Calculated properties

crystal; space group; functional; result
titanium aluminum antimonide TiAlSb; I4/mmm; DFT (r2SCAN); "perceptual lightness L* 73; CIELAB a* (+ red, − green) 2; b* (CIELAB color) 0.00; CIELAB chroma C* 2"
rubidium silver niobium sulfide Rb2AgNbS4; Fddd; hybrid DFT (HSE06); "calculated minimum direct energy gap 3.15 eV; calculated E_g^SOC 3.13 eV"